Simulation summary

PBEsol predicts that HgI in P6₃mc, no. 186 (at 0.5 GPa) (remark: doubtful) has an electronic density of states near the Fermi level (within about 0.2 eV) of 0.417 states/eV per atom and a ⟨vF⟩ of 3.533 10⁵ m/s.
PBEsol gives Ru₆CoNi₃ in P4mm, no. 99 (-2.4% biaxial strain in the (001) plane) an electronic density of states near the Fermi level (within about 0.2 eV) of 1.318 states/eV per atom, a spin polarization near EF of -3.60 %, an energy difference ΔE with respect to the unstrained lattice of 19.71 meV per atom and a ⟨σ∥⟩ (tension positive) of -11.34 GPa.
r2SCAN predicts that WCrPd₆ in Pmm2, no. 25 (on the lattice of WCrNi6) has a mean nearest-neighbour (NN) spacing of 2.483 angstrom and a mean Pd-site bond distance (CN = 12) of 2.519 angstrom.
SevenNet-0 (machine-learned potential) gives AlSe₂ in P6₃/mmc, no. 194 (remark: doubtful: it includes the strain energy of another functional's geometry) a ΔEf of -0.5 eV/atom.